Calculated properties

formula  space group  case  method  remark  result
RuSi  Pm3̄m  solute Li atoms, element-rich limits at μ_i = μ_i(pure element) or where a vacancy formation energy reaches zero, other compounds neglected  PBEsol on r²SCAN geometries  the same calculation in r2SCAN missed its lab check; may not be converged with the cell's size; this route is in doubt  equilibrium E_a for Si-vacancy-assisted diffusion from the ground-state site, Ru-rich 2.65 eV; Q (V_Si mechanism, equilibrium, Si-rich, from the most stable site) 3.57 eV
RhSi  Pnma  solute Sb atoms, element-rich limits at μ_i = μ_i(pure element) or where a vacancy formation energy reaches zero, other compounds neglected  optB86b-vdW on r²SCAN geometries  the same calculation in r2SCAN missed its lab check  equilibrium E_a for Si-vacancy-assisted diffusion from the ground-state site, Rh-rich 2.60 eV; Q (V_Si mechanism, equilibrium, Si-rich, from the most stable site) 4.17 eV
WSi₂  I4/mmm  solute Be atoms, element-rich limits at μ_i = μ_i(pure element) or where a vacancy formation energy reaches zero, other compounds neglected  optB86b-vdW on r²SCAN geometries  the same calculation in r2SCAN missed its lab check; may not be converged with the cell's size; this route is in doubt  equilibrium E_a for Si-vacancy-assisted diffusion from the ground-state site, W-rich 2.47 eV; Q (V_Si mechanism, equilibrium, Si-rich, from the most stable site) 2.93 eV
NbSi₂  P6₂22  solute Ag atoms, element-rich limits at μ_i = μ_i(pure element) or where a vacancy formation energy reaches zero, other compounds neglected  r2SCAN  this method missed its lab check  equilibrium E_a for Si-vacancy-assisted diffusion from the ground-state site, Nb-rich 2.37 eV; Q (V_Si mechanism, equilibrium, Si-rich, from the most stable site) 3.17 eV
MoSi₂  I4/mmm  solute In atoms, element-rich limits at μ_i = μ_i(pure element) or where a vacancy formation energy reaches zero, other compounds neglected  RPBE on r²SCAN geometries  the same calculation in r2SCAN missed its lab check; may not be converged with the cell's size; this route is in doubt  equilibrium E_a for Si-vacancy-assisted diffusion from the ground-state site, Mo-rich 2.00 eV; Q (V_Si mechanism, equilibrium, Si-rich, from the most stable site) 2.69 eV
NiSi₂  Fm3̄m  solute Be atoms, element-rich limits at μ_i = μ_i(pure element) or where a vacancy formation energy reaches zero, other compounds neglected  optB86b-vdW on r²SCAN geometries  the same calculation in r2SCAN missed its lab check; this route is in doubt  equilibrium E_a for Si-vacancy-assisted diffusion from the ground-state site, Ni-rich 1.57 eV; Q (V_Si mechanism, equilibrium, Si-rich, from the most stable site) 2.06 eV